DFT results

Formula & Symmetry & Case & Theory & Remark & Workfunction [eV] \\
\hline
zirconium nickel silicide (Zr$_{2}$NiSi$_{2}$) & No. 12 & (010)-oriented surface, 5.8-Å-thick slab & DFT (LDA) & - & 4.32 \\
zirconium nitride (Zr$_{6}$N$_{5}$) & No. 12 & (110)-oriented surface, 4.6-Å-thick slab & r2SCAN+SOC & - & 3.42 \\
Ta$_{2}$Pt$_{4}$Ni$_{3}$ intermetallic & No. 12 & (001)-oriented surface, 22.6-Å-thick slab & DFT-HSE06 & - & 4.67 \\
Ru$_{3}$RhAl$_{4}$ intermetallic & No. 139 & (100)-oriented surface, 8.4-Å-thick slab & DFT-PBEsol & - & 4.79 \\
TiCoAl4 & Amm2 & (010) surface, 9.8 Å film & DFT (LDA) & - & 4.14 \\
iridium indium oxide (IrIn$_{2}$O$_{6}$) & No. 136 & (001)-oriented surface, 9.8-Å-thick slab & DFT-PBEsol & doubtful & 5.13 \\
scandium titanium antimonide (ScTi$_{2}$Sb) & No. 63 & (010)-oriented surface, 9.8-Å-thick slab & DFT-PBEsol & - & 2.70 \\
Co$_{2}$Ga$_{2}$Sn intermetallic & No. 164 & (0001)-oriented surface, 14.6-Å-thick slab & DFT-r2SCAN & - & 4.82 \\
MgYRh & P-62m & (10-10) surface, 18.8 Å film & DFT-HSE06 & - & 2.94 \\
Au$_{3}$Ag$_{2}$In intermetallic & No. 10 & (001)-oriented surface, 19.2-Å-thick slab & DFT-PBEsol & - & 4.57 \\
Zr$_{2}$PtSi$_{2}$Ge & - & (100) surface slab, ≈8-Å-thick layer with the outermost Ge substituted by Ta, indices in the ordered crystal's lattice basis & SG4 & - & 4.08 \\
La$_{4}$ZnAl$_{2}$ intermetallic & No. 166 & (10-11)-oriented surface, 4.5-Å-thick slab & HISS & - & 2.47 \\